{"formula": "gas-phase reaction ZnHEt → ZnH + Et", "xc": "a collision-limit estimate on CCSD(T)//PBE0-D3(BJ)", "remark": "not checked against measurements", "log10 of an upper bound on the high-pressure rate constant in s⁻¹ (200 °C)": -14.6, "log10 of an upper bound on the high-pressure rate constant in s⁻¹ (300 °C)": -8.9, "log10 of an upper bound on the high-pressure rate constant in s⁻¹ (400 °C)": -4.9}
{"formula": "monoclinic (P21/c) Hf0.5Zr0.5O2 with Sc on 6.25% of the cation sites and compensating vacancies on 1.56% of the O sites", "case": "clamped to the polar phase's (111) plane at +2% biaxial strain, in its own lowest orientation, one quasi-random Hf15Zr15Sc2O63 cell", "xc": "r2SCAN+rVV10", "remark": "not checked against measurements", "energy relative to the polar Pca21 film [meV per formula unit]": -8.8}
{"formula": "gas-phase reaction CH2CHCHO → CH2CH + HCO", "xc": "PBE0-D3(BJ)", "remark": "not checked against measurements", "reaction enthalpy at 298 K [kJ/mol]": 401.6, "reaction entropy at 298 K and 1 bar [J/(mol K)]": 180}
{"formula": "wurtzite ZnO with Ca on 8.33% of the cation sites", "case": "(0001) film at 0% biaxial strain, one quasi-random Zn44Ca4O48 cell", "xc": "r2SCAN", "remark": "not checked against measurements", "longitudinal sound speed along c at open circuit [km/s]": 6.22}